DFT results

[r2SCAN+rVV10 with HSE06 band edges] F-43m ZnS(110) on Cmc21 Rb2Se3(010), fit 2: valence band offset Ev(ZnS) − Ev(Rb2Se3) = -0.824 eV, conduction band offset Ec(ZnS) − Ec(Rb2Se3) = 1.04 eV
[r2SCAN+rVV10 with HSE06 band edges] P-3m1 CaZn2As2(0001) on R3m InSe(0001): valence band offset Ev(CaZn2As2) − Ev(InSe) = 1.42 eV, conduction band offset Ec(CaZn2As2) − Ec(InSe) = 1.51 eV
[r2SCAN+rVV10 with HSE06 band edges] cubic GaP(110)/orthorhombic RuSb2(110) junction, fit 2: valence band offset Ev(GaP) − Ev(RuSb2) = -0.296 eV, conduction band offset Ec(GaP) − Ec(RuSb2) = 1.40 eV
[r2SCAN+rVV10 with HSE06 band edges] β-Zr2N2S(0001)/cubic Ge(111) junction: valence band offset Ev(Zr2N2S) − Ev(Ge) = -1.09 eV, conduction band offset Ec(Zr2N2S) − Ec(Ge) = -0.332 eV
[r2SCAN+rVV10 with HSE06 band edges] cubic CdTe(110)/tetragonal BiOBr(001) junction: valence band offset Ev(CdTe) − Ev(BiOBr) = 2.28 eV, conduction band offset Ec(CdTe) − Ec(BiOBr) = 0.779 eV
[r2SCAN+rVV10 with HSE06 band edges] monoclinic As2S3(010)/rhombohedral Al2O3(0001) junction: valence band offset Ev(As2S3) − Ev(Al2O3) = 0.210 eV, conduction band offset Ec(As2S3) − Ec(Al2O3) = -5.28 eV
[r2SCAN+rVV10 with HSE06 band edges] c-BN(110)/half-Heusler ZrCoBi(110) junction: valence band offset Ev(BN) − Ev(ZrCoBi) = -1.67 eV, conduction band offset Ec(BN) − Ec(ZrCoBi) = 2.82 eV
[r2SCAN+rVV10 with HSE06 band edges] tetragonal CuAlSe2(110)/CsCl-type TlCl(110) junction: valence band offset Ev(CuAlSe2) − Ev(TlCl) = 1.55 eV, conduction band offset Ec(CuAlSe2) − Ec(TlCl) = 1.59 eV
[r2SCAN+rVV10 with HSE06 band edges] trigonal TiS2(0001)/tetragonal SnO2(101) junction: valence band offset Ev(TiS2) − Ev(SnO2) = 1.89 eV, conduction band offset Ec(TiS2) − Ec(SnO2) = -0.345 eV
[r2SCAN+rVV10 with HSE06 band edges] tetragonal AgInSe2(110)/antifluorite K2S(111) junction, fit 2: valence band offset Ev(AgInSe2) − Ev(K2S) = -0.379 eV, conduction band offset Ec(AgInSe2) − Ec(K2S) = -2.85 eV
[r2SCAN+rVV10 with HSE06 band edges] post-perovskite CaPtO3(011)/tetragonal CdZnTe2(001) [zincblende (100)] junction: valence band offset Ev(CaPtO3) − Ev(CdZnTe2) = -1.05 eV, conduction band offset Ec(CaPtO3) − Ec(CdZnTe2) = 0.528 eV
[r2SCAN+rVV10 with HSE06 band edges] cubic InAs(100)/hexagonal Sc2O2S(0001) junction, fit 2: valence band offset Ev(InAs) − Ev(Sc2O2S) = 1.79 eV, conduction band offset Ec(InAs) − Ec(Sc2O2S) = -1.16 eV
[r2SCAN+rVV10 with HSE06 band edges] cubic KCl(100)/tetragonal MgF2(110) junction: valence band offset Ev(KCl) − Ev(MgF2) = 3.41 eV, conduction band offset Ec(KCl) − Ec(MgF2) = 0.369 eV
[r2SCAN+rVV10 with HSE06 band edges] cubic CdS(110)/cubic CuI(110) junction: valence band offset Ev(CdS) − Ev(CuI) = -1.18 eV, conduction band offset Ec(CdS) − Ec(CuI) = -1.62 eV
[r2SCAN+rVV10 with HSE06 band edges] rhombohedral MgAl2Se4(0001)/tetragonal La2Pd2O5(100) junction: valence band offset Ev(MgAl2Se4) − Ev(La2Pd2O5) = 0.140 eV, conduction band offset Ec(MgAl2Se4) − Ec(La2Pd2O5) = -0.763 eV
[r2SCAN+rVV10 with HSE06 band edges] palmierite-type Sr3V2O8(0001)/hexagonal MoSe2(0001) junction: valence band offset Ev(Sr3V2O8) − Ev(MoSe2) = -0.550 eV, conduction band offset Ec(Sr3V2O8) − Ec(MoSe2) = 3.28 eV
[r2SCAN+rVV10 with HSE06 band edges] cubic GaSb(110)/cubic CaSe(100) junction: valence band offset Ev(GaSb) − Ev(CaSe) = 1.46 eV, conduction band offset Ec(GaSb) − Ec(CaSe) = -0.771 eV
[r2SCAN+rVV10 with HSE06 band edges] I-43m Li3NbO4(110) on Fd-3m Ge(110): valence band offset Ev(Li3NbO4) − Ev(Ge) = -3.67 eV, conduction band offset Ec(Li3NbO4) − Ec(Ge) = 1.14 eV
[r2SCAN+rVV10 with HSE06 band edges] cubic NaCl(100)/orthorhombic SiS2(010) junction: valence band offset Ev(NaCl) − Ev(SiS2) = -0.562 eV, conduction band offset Ec(NaCl) − Ec(SiS2) = 2.25 eV
[r2SCAN+rVV10 with HSE06 band edges] cubic ZnS(110)/cubic CdTe(110) junction: valence band offset Ev(ZnS) − Ev(CdTe) = -0.995 eV, conduction band offset Ec(ZnS) − Ec(CdTe) = 1.12 eV
[r2SCAN+rVV10 with HSE06 band edges] orthorhombic AlInN2(100) [wurtzite (11-20)]/tetragonal CsAgO(110) junction: valence band offset Ev(AlInN2) − Ev(CsAgO) = 1.22 eV, conduction band offset Ec(AlInN2) − Ec(CsAgO) = 0.998 eV
[r2SCAN+rVV10 with HSE06 band edges] orthorhombic perovskite NaMgF3(010)/orthorhombic Rh2O3(100) junction: valence band offset Ev(NaMgF3) − Ev(Rh2O3) = -3.88 eV, conduction band offset Ec(NaMgF3) − Ec(Rh2O3) = 3.17 eV
[r2SCAN+rVV10 with HSE06 band edges] I-42m Zr3GeO8(001) on I-42m NiSi3P4(102): valence band offset Ev(Zr3GeO8) − Ev(NiSi3P4) = -4.33 eV, conduction band offset Ec(Zr3GeO8) − Ec(NiSi3P4) = 0.476 eV
[r2SCAN+rVV10 with HSE06 band edges] trigonal Rb2PtC2(11-20)/hexagonal MoTe2(0001) junction: valence band offset Ev(Rb2PtC2) − Ev(MoTe2) = 0.875 eV, conduction band offset Ec(Rb2PtC2) − Ec(MoTe2) = 1.15 eV
[r2SCAN+rVV10 with HSE06 band edges] Fm-3m BaSe(100) on P63/mmc TlInS2(0001): valence band offset Ev(BaSe) − Ev(TlInS2) = -0.585 eV, conduction band offset Ec(BaSe) − Ec(TlInS2) = 1.30 eV
[r2SCAN+rVV10 with HSE06 band edges] cubic Lu2O3(100)/cubic MgTe2(100) junction: valence band offset Ev(Lu2O3) − Ev(MgTe2) = -2.07 eV, conduction band offset Ec(Lu2O3) − Ec(MgTe2) = 1.90 eV
[r2SCAN+rVV10 with HSE06 band edges] P-3m1 HfS2(0001) on P21/c La2SiO5(10-1): valence band offset Ev(HfS2) − Ev(La2SiO5) = 0.0590 eV, conduction band offset Ec(HfS2) − Ec(La2SiO5) = -4.34 eV
[r2SCAN+rVV10 with HSE06 band edges] orthorhombic TlI(111)/tetragonal Si3Ge(210) [diamond structure (310)] junction: valence band offset Ev(TlI) − Ev(Si3Ge) = -1.35 eV, conduction band offset Ec(TlI) − Ec(Si3Ge) = 0.0729 eV
[r2SCAN+rVV10 with HSE06 band edges] rock-salt TbN(100)/cubic Ge(111) junction, fit 2 (remark: 4f levels left out): valence band offset Ev(TbN) − Ev(Ge) = -0.590 eV, conduction band offset Ec(TbN) − Ec(Ge) = -0.532 eV
[r2SCAN+rVV10 with HSE06 band edges] orthorhombic BaSi2O5(100)/cubic ZnSe(111)A junction: valence band offset Ev(BaSi2O5) − Ev(ZnSe) = -2.88 eV, conduction band offset Ec(BaSi2O5) − Ec(ZnSe) = 1.46 eV
[r2SCAN+rVV10 with HSE06 band edges] cubic CaTe(100)/hexagonal MoTe2(0001) junction: valence band offset Ev(CaTe) − Ev(MoTe2) = 0.413 eV, conduction band offset Ec(CaTe) − Ec(MoTe2) = 1.23 eV
[r2SCAN+rVV10 with HSE06 band edges] Pmc21 ScAlN2(110) [wurtzite (10-10)] on F-43m ZnTe(110): valence band offset Ev(ScAlN2) − Ev(ZnTe) = -1.66 eV, conduction band offset Ec(ScAlN2) − Ec(ZnTe) = 0.514 eV